Calculated properties

With DFT (r2SCAN), we obtain for Hf2ZrO(001) (Cc) a surface energy of 2.00 J/m². With r²SCAN+U, we obtain for Mg4Fe7V(SO4)8F8 (P-1) (remark: the magnetic order is undecided) a magnetic moment of 0.02 μB per atom. Calculations on EuSbO4 (P21/c) with DFT (r2SCAN) yield a bulk modulus of 153 GPa. Calculations on MnCdZn14Ge16As24P8 (P1) with DFT (r2SCAN) yield a volume of 22.1 Å³ per atom. Calculations on CrSi2P4 (R3m) with DFT (r2SCAN) yield a density of 2.93 g/cm³ and a cohesive energy of 4.01 eV/atom. With DFT (r2SCAN), we obtain for the (010) face of barium iridate (BaIrO3) (C2/c) a work function of 3.55 eV. With DFT (r2SCAN), we obtain for BeSi3As2 (Cmc21) a theoretical least direct gap of 0.97 eV. With DFT (r2SCAN), we obtain for Ba7Ta6O21(0001) (R-3m) (remark: on the first side of (0001), next to O and Ta) an energy of H2's fragments side by side in r2SCAN of 1.86 eV.